Calculated properties

adsorbed NbF₅ reacting with adsorbed H to give adsorbed NbF₄ plus adsorbed HF on the Si-terminated (101̄2) surface of NbSi₂ precovered with 9.8 H per nm², supercell area of 1.53 nm² by rev-vdW-DF2 (remark: the surface itself rearranges; the layer rearranges into a higher form than its reference, and a lower one may exist; the barrier may be too low, as DFT didn't follow the whole path; DFT didn't follow the whole path) -> stretched Nb-F bond length in the TS geometry (bond breaking) 2.19 Å, F-H bond length in the transition state (forming bond) 1.17 Å, imaginary frequency of the transition state (magnitude, rigid slab) 877 cm-1, q_ads(TS), net Bader charge -0.17 e, ΔZPE‡ (forward) -0.10 eV